Calculated properties

α-cristobalite SiO2(101) with a surface OCH3 density of 4.9 nm⁻², etch step (*O)3Si(OCH3) + HF(g) + H2O(g) → (*O)3SiF + CH3OH(g) + H2O(g) (HF replacing OCH3, with H2O as the proton's relay), simulation box with 1.63 nm² in-plane area by transition-state theory on r2SCAN+rVV10 (remark: this method missed its lab check on barriers; the products lie above the transition state) → log10(k/s⁻¹) for barrier crossing from the adsorbed state at 25 °C -2.5, log10(k/s⁻¹) for barrier crossing from the adsorbed state at 250 °C 3.3, log10(k/s⁻¹) for barrier crossing from the adsorbed state at 600 °C 6.3